DFT results

Q: What does r²SCAN give for SrPt3Al2 (No. 191)?
A: The density ρ is 11.03 g/cm³, the E_compound − E_competing phases is -37 meV per atom, the atomization energy per atom is 5.44 eV per atom and the DOS at EF is 0.22 per eV per atom.

Q: What does r²SCAN give for V7In (No. 139)?
A: The maximum local magnetic moment is 1.63 μ_B, the spontaneous magnetization is 0.00 T, the Fermi-level spin polarization magnitude is 0.00 % and the magnetic energy difference ΔE = E_other − EFM (lowest-energy other order) is -67 meV per magnetic atom.

Task: estimate the GW (G0W0@r2SCAN) result for CaAs2O6 (No. 162) (start: r²SCAN).
Answer: calculated energy gap 6.82 eV

Task: estimate the r²SCAN result for a nitrogen interstitial defect (N_i) in Mg2ZrCu (No. 123).
Answer: E_bind (single N interstitial) 3.20 eV, ΔV_rel(N_i) 2.1 Å³ and Δμ_tot of the cell upon incorporation of a single N atom 2.02 μ_B

Task: estimate the r²SCAN result for V2BC (No. 63).
Answer: bulk elastic modulus 282 GPa

Q: What does r²SCAN give for the (001) surface of Sr3Si2O7 (I4/mmm)?
A: The E_surf is 0.58 J m-2.

Task: estimate the r2SCAN+rVV10 result for Na3InF6 (No. 14).
Answer: shear modulus G 24 GPa and Young's modulus (Y) 62 GPa

Task: estimate the a hydrogen-like model (on r2SCAN's band mass) result for Sc on Mg's site in MgZnO2 (P3m1) (remark: a hydrogen-like estimate).
Answer: EC − ED (HSE06) 0.08 eV and HSE06 trap depth of the deepest defect level, relative to the nearest band edge 0.08 eV

Task: estimate the r²SCAN result for the (112) surface of Al2CS (I-42d) (remark: may be polar).
Answer: E_surf 2.19 J m-2

Q: What does r²SCAN give for Sr2Mg12Pt7(21-30) surface (No. 174)?
A: The E_surf is 1.01 J m-2.

Task: estimate the r2SCANh result for HoBi3Si6O18 (P3) (no spin) (remark: 4f levels left out).
Answer: calculated energy gap 5.13 eV

Q: What does r²SCAN give for SrYGa3O7 (No. 35)?
A: The average volume per atom is 13.8 Å³/atom.

Q: What does r²SCAN give for Ca3Cu8Sn4 (No. 186)?
A: The density ρ is 6.68 g/cm³, the E_compound − E_competing phases is 5 meV per atom, the atomization energy per atom is 3.66 eV per atom and the DOS at EF is 0.37 per eV per atom.

Q: What does HSE give for Ca2LuSbO6 (No. 148)?
A: The calculated energy gap is 5.59 eV.

Q: What does the study of adsorption in HSE06 (starting from r2SCAN's structures) give for La3B6C2N(001) surface (No. 12)?
A: The HSE06-calculated oxygen adsorption energy ΔE_O is -1.955 eV.

Q: What does r2SCAN+U give for K2Mn3F8 (No. 12)?
A: The bulk elastic modulus is 42 GPa.